Simulation summary

## Rh2 Ti1, film, in (010) orientation,, thickness of about 12 Å, with substitution of the outermost Ti by Mn
GGA-PBEsol results
mean NN distance: 2.620 Å
distance between the outermost atomic planes: 9.642 Å
distance from a substituted site to the nearest host atom in the film: 2.624 Å

## La2 Pd1 Ru1 (110) (Fm-3m, No. 225), 7.5 Å thick film
r²SCAN results
E_vac − EF: 3.16 eV

## Si5C (P-3m1), B substituting for C, 1 in 6
SG4 results
D(E) averaged from about 0.4 eV below to about 0.4 eV above EF: 0.129 states/eV per atom

## Ag1 Ca2 In5 (I4/mmm, No. 139), neutral H interstitial (Hᵢ), supercell size: 32 atoms
r²SCAN results
D(E) averaged from about 0.4 eV below to about 0.4 eV above EF: 0.409 states/eV per atom

## CoNi3Cu2 (Pmn21), (100) surface, 7.4 Å film
r²SCAN results
E_vac − EF: 4.34 eV

## As2 Ca2 Cd1 (100) (Cmc2₁, No. 36), 8.6 Å thick film
r²SCAN+SOC results
remark: doubtful: it includes the strain energy of another functional's geometry
surface energy: 0.99 J m-2

## Ga4 Pd3 Pt1 (R3, No. 146), neutral Pt-site vacancy (VPt), supercell size: 32 atoms
r²SCAN results
D(E) averaged from about 0.4 eV below to about 0.4 eV above EF: 0.278 states/eV per atom

## Ga2 Sr1 Zn3 (P6/mmm, No. 191), neutral Ga-site vacancy (VGa), 36-atom cell, μi = μi(pure element)
r²SCAN+SOC results
remark: doubtful: it includes the strain energy of another functional's geometry
defect formation energy: 0.33 eV

## Ag1 Au1 In2 Sn2 (P-4m2, No. 115)
LAK results
remark: doubtful
D(E) averaged from about 0.4 eV below to about 0.4 eV above EF: 0.323 states/eV per atom

## Au4 Ca3 Ge2 (C2/m, No. 12)
OFR2 results
calculated VBM–CBM gap: 0.00 eV

## Bi1 N1 O5 Sr1 (P1, No. 1), neutral O-site vacancy (VO) (site 6 of 6), supercell size: 32 atoms
DD-r²SCANH+SOC results
calculated width of the largest electronic gap close to EF: 4.822 eV
calculated energy gap between occupied and unoccupied states: 4.822 eV

## C1 Ru2 Y1 Zn2 (P4/mmm, No. 123), In-for-Zn substitution (InZn), In doping level: 25%
MVS results
D(E) averaged from about 0.4 eV below to about 0.4 eV above EF: 0.417 states/eV per atom

## Au3 Pd4 Sc1 (100) (I4/mmm, No. 139), 4.1 Å thick film
r²SCAN results
remark: doubtful
D(E) averaged from about 0.2 eV below to about 0.2 eV above EF: 0.323 states/eV per atom

## PbHfO₃ (lead hafnate) (R-3, No. 148), (11-20) facet, 8.5 Å thick film
rev-vdW-DF2 results
E_vac − E_CBM: 2.92 eV

## Ba3LaAg4 (P4/mmm), neutral La interstitial, 32-atom cell, from the pure elements
vdW-DF-cx results
remark: doubtful: it includes the strain energy of another functional's geometry
defect formation energy: 1.27 eV

## Ca2 I6 Mn1 (P-31m, No. 162)
LDA results
magnetic moment: 0.56 μ_B/atom

## Ac2 Mn1 Ni1 O6 (C2/m, No. 12), neutral Ni-on-Mn antisite defect (NiMn), 40-atom cell, μi = μi(pure element)
r²SCAN results
defect formation energy: 3.66 eV

## Co1 Fe2 Mn2 (11-20) (R3m, No. 160), 4.8 Å thick film
GGA-PBEsol results
remark: doubtful
E_vac − EF: 4.30 eV

## La1 Sc1 Se2 (R-3m, No. 166)
mTASK results
calculated VBM–CBM gap: 0.00 eV

## ordered Sr₀.₅Ca₀.₅Si₂ (P-3m1, No. 164), Cd-for-Ca substitution (CdCa), 1/4 substitution
r²SCAN-L results
remark: doubtful
substitution energy E_sub: 2.34 eV

## Al1 Cu4 Ge3 Y2 (P-4m2, No. 115)
HSE results
D(E) averaged from about 0.4 eV below to about 0.4 eV above EF: 0.267 states/eV per atom

## L21 TiCu₂Al, Pt-for-Cu substitution (PtCu), 1/16 substitution
r²SCAN-L results
D(E) averaged from about 0.4 eV below to about 0.4 eV above EF: 0.431 states/eV per atom

## Cr1 Mn1 Nb2 (110) (Fm-3m, No. 225), 10.8 Å thick film
MGGAC results
D(E) averaged from about 0.2 eV below to about 0.2 eV above EF: 0.672 states/eV per atom
spin polarization near EF: -39.95 %
largest atomic spin magnetic moment: 3.353 μ_B

## NaScP2S6 (Fdd2), Mg substituting for Sc, 1 in 4
r²SCAN results
lattice parameter a: 8.317 Å
cell length b: 11.21 Å
lattice constant c: 21.71 Å
mean distance between the dopant and its 6 nearest neighbours: 2.599 Å
atomic volume change ΔΩ/Ω0: -0.274 %